1. CoMo (space group Pmma, #51): DFT-HSE06 frequency of the lowest Γ-point optical mode (negative values denote imaginary frequencies) 45.86 1/cm
2. Al$_4$Ti$_2$Ta (space group I4/mmm, #139): DFT-HSE06 frequency of the lowest Γ-point optical mode (negative values denote imaginary frequencies) 94.38 1/cm
3. SrLaPd2Sb2 (space group P-3m1): DFT-r2SCAN frequency of the lowest Γ-point optical mode (negative values denote imaginary frequencies) 44.91 1/cm
4. In$_4$NP$_2$As (space group P3m1, #156), keeping the In$_4$NP$_2$Sb lattice: PET-MAD-S 1.6 (machine-learned potential) frequency of the lowest Γ-point optical mode (negative values denote imaginary frequencies) 42.82 1/cm
5. AuAg$_2$MnS$_4$ (space group I$\bar{4}$2m, #121), +1% biaxial (001) strain at constant perpendicular cell length: DFT-PBEsol frequency of the lowest Γ-point optical mode (negative values denote imaginary frequencies) -42.54 1/cm
6. SnIrCuS$_4$ (space group Imma, #74): DFT-PBEsol frequency of the lowest Γ-point optical mode (negative values denote imaginary frequencies) 74.55 1/cm
7. Fe3Rh4Ge (space group P4/mmm), at 8 GPa: SevenNet-l3i5 (machine-learned potential) (remark: doubtful: it relaxed to a cell whose proportions differ from the given one's by over 8%) frequency of the lowest Γ-point optical mode (negative values denote imaginary frequencies) 54.10 1/cm
8. ZnPdHfSi$_2$ (space group I$\bar{4}$m2, #119): DFT-HSE06 frequency of the lowest Γ-point optical mode (negative values denote imaginary frequencies) 113.8 1/cm